First-principles data

Q: What does DFT-PBEsol give for P42/nmc-phase Hf₀.₅Zr₀.₅O₂ whose cation sites are 6.25% Al and whose O sites are 1.56% vacant, the vacancies compensating the dopant (in-plane lattice fixed to the polar phase's (001) plane at -3% biaxial strain, most stable orientation of this phase, one Hf₁₅Zr₁₅Al₂O₆₃ special quasirandom structure) (remark: not checked against measurements; the tetragonal cell is distorted, and is tetragonal only on average)?
A: The mean optical permittivity is 5.19.

Task: estimate the B2GP-PLYP-D3(BJ)//ωB97X-D3(BJ) result for gaseous Hf(SH)⁺ (singlet, cation of: (sulfanyl)hafnium).
Answer: electronic energy of the triplet relative to the singlet 0.25 eV

Task: estimate the detailed balance with unit sticking on r²SCAN+rVV10//rev-vdW-DF2 result for SiH₃I adsorbed on the Si-terminated NiSi₂(111) surface (remark: the same calculation in rev-vdW-DF2 missed its lab check on binding energies).
Answer: log10 of the desorption rate constant in s⁻¹ (200 °C) 12.0, log10 of the desorption rate constant in s⁻¹ (300 °C) 12.5 and log10 of the desorption rate constant in s⁻¹ (400 °C) 12.9

Task: estimate the r²SCAN+rVV10//rev-vdW-DF2 result for the reaction Al(EtCp)(CH3)* → Al(EtCp)* + CH3* on Al/Ni-terminated NiAl(110) (remark: the same calculation in rev-vdW-DF2 missed its lab check).
Answer: activation barrier from the adsorbed reactant 0.26 eV

Task: estimate the DFT-HSE06 result for Ru_La in A-La₂O₃.
Answer: distance from the Ru atom to its nearest neighbour, O (charge -3) 2.11 Å and displacement of the Ru atom from the lattice site (charge -3) 1.31 Å

Q: What does ωB97M-V//ωB97X-D3(BJ) give for gaseous Ag(dmae) (name: (2-dimethylaminoethoxo)silver)?
A: The O 2p share of the orbital emptied by vertical ionization is 72 %, the H 1s share of the orbital emptied by vertical ionization is 12 %, the Ag 4d share of the orbital emptied by vertical ionization is 6 % and the root-mean-square radius of the orbital emptied by vertical ionization is 1.5 Å.

Task: estimate the unimolecular rate theory on PBE0-D3(BJ) result for gaseous Co(Me-amd)2 (10 Pa in 100 Pa of N2, Me-amd: N,N'-dimethylacetamidinate) (remark: the same calculation in ωB97M-V missed its lab check on main-group rates; a ground state's spin is unsure).
Answer: log10 of an upper bound on the total one-step unimolecular decomposition rate in s⁻¹ (100 °C) -18.4, log10 of an upper bound on the total one-step unimolecular decomposition rate in s⁻¹ (200 °C) -10.4, log10 of an upper bound on the total one-step unimolecular decomposition rate in s⁻¹ (300 °C) -5.0, log10 of an upper bound on the total one-step unimolecular decomposition rate in s⁻¹ (400 °C) -1.3 and temperature at which an upper bound on the total one-step unimolecular decomposition rate reaches 0.01 s⁻¹ 380 °C

Q: What does HSE06 on r²SCAN geometries give for Si3Ge (P-4m2) with P on 2.08% of the Si sites (7.5×10²⁰ cm⁻³) (ordered alloy, periodic array of neutral dopants, site beside 4 Si, at the undoped r2SCAN lattice, site symmetry -42m, no spin-orbit coupling) (remark: this method missed its lab check; another form is close in energy, and other methods may prefer it)?
A: The optical effective mass (undoped host with as many electrons in rigid bands) is 0.433 m_e and the unscreened plasma energy (undoped host with as many electrons in rigid bands) is 1.55 eV.

Task: estimate the PBEsol ΔSCF on r²SCAN+rVV10 geometries result for a C atom (in CH3Zn; bonded to 3 H and Zn) of reacted ZnMe2 (split into CH3Zn (on Rh) and CH3 (on Rh)) on bare Rh(111) surface (adsorbed at an areal density of 1.01/nm²) (remark: its lab check passed, but had no case like this; other products may be lower; a charge-transfer final state, so the main line may lie higher).
Answer: core-level C 1s binding energy (from the Fermi level, calibrated to one measured line) 282.89 eV

Task: estimate the DFT-PBEsol result for the band of the bend of NH bonded to two Si (the lower in wavenumber of 2 such; one mode per cell) at the reacting site before the step N-H* + Hf(NMe2)4 → N-Hf(NMe2)3* + HNMe2 on NH₂/NH-terminated β-Si₃N₄(0001) (6.0 NH₂ nm⁻², 6.0 NH nm⁻²) (supercell cross-section 1.5 nm²) (remark: not checked against measurements; rough, from few k-points).
Answer: infrared intensity (per cell, summed over both in-plane directions) 130 km/mol

Task: estimate the LAK with a full core hole on r²SCAN geometries result for an O atom (neighbours Ga at 1.85 Å (which has 4 O), Zn at 1.99 Å (4 O), Zn at 2.06 Å (4 O), Zn at 2.40 Å (4 O); 2.82 Å from the defect) at an O vacancy (charge 0; the missing O was bonded to 2 Ga and 1 Zn; nearest metals Ga at 1.4 Å, Ga at 1.6 Å, Zn at 1.7 Å, Ga at 3.1 Å and Ga at 3.5 Å) in amorphous In-Ga-Zn oxide (In:Ga:Zn = 1:1:4) (remark: such values missed their lab check; a learned potential made the glass).
Answer: shift of the onset of the O K-edge absorption (relative to the same atom without the defect) -0.20 eV and shift of the centroid of the O K-edge absorption (relative to the same atom without the defect) -0.12 eV

Task: estimate the DD-PBE0 on HSE06 geometries result for Fe on Ga's site next to a vacancy of Ga in wurtzite GaN (P63mc) (charge -3, spin 5/2, about C1 symmetry, nucleus: Ga with 4 N at 1.86 to 1.98 Å, 3.13 Å from the atom with the most spin).
Answer: quadrupole coupling eQVzz/h of ⁶⁹Ga -25.7 MHz and net spin on the atom (in its Voronoi cell) 0.023 electrons

Task: estimate the r²SCAN with spin–orbit coupling result for hexagonal Mg₅Hg₃ (P6₃/mcm) (r²SCAN geometry).
Answer: product ρλ of resistivity and mean free path (constant mean free path, along a) 20.8 ×10⁻¹⁶ Ω m², product ρλ of resistivity and mean free path (constant mean free path, along c) 16.6 ×10⁻¹⁶ Ω m² and product ρλ of resistivity and mean free path (constant mean free path, from the conductivity's mean over directions) 19.2 ×10⁻¹⁶ Ω m²

Task: estimate the r²SCAN + T-matrix and Boltzmann transport result for Y_Si in zinc-blende GeSi (ordered supercell, defect charge +1, Y displaced from the lattice site after relaxation, excluding scattering by free carriers) (remark: this method missed its lab check on dopants that give free carriers; rough, as its electronic state depends on the k-points; the real, disordered material conducts heat much less well; sensitive to a small gap between the defect's levels).
Answer: threshold defect concentration (lowering the lattice thermal conductivity at 300 K by 10%) 1.1e+18 cm⁻³ and threshold defect concentration (lowering the lattice thermal conductivity at 300 K by 50%) 1.7e+19 cm⁻³

Task: estimate the TASK on r²SCAN+rVV10 geometries result for a shorted capacitor of tetragonal (P4mm) KNbO3 (001) between Rh-ended RhAl(001) electrodes (17 cation planes thick, ending in KO, CsCl-type RhAl strained to fit the film, abrupt single-domain model) (remark: the same calculation in r2SCAN+rVV10 missed its lab check; the electrode is strained by up to 5.6%; carriers spilled into the film in r2SCAN+rVV10, so barriers and fields reflect a pinned band edge, not the interface; includes any change in the interface's bonding).
Answer: change in the electron barrier on polarization switching (pointing away from the electrode minus toward it) 1.01 eV

Task: estimate the r²SCAN + Boltzmann transport with a constant mean free path result for NiP3 (Im-3) (r2SCAN structure) (remark: this method missed its lab check; the bands' parts of the mean Hall coefficient nearly cancel, so unequal scattering could change even its sign).
Answer: ordinary weak-field Hall coefficient at 295 K (negative if electron-like) 1.84 ×10⁻¹⁰ m³/C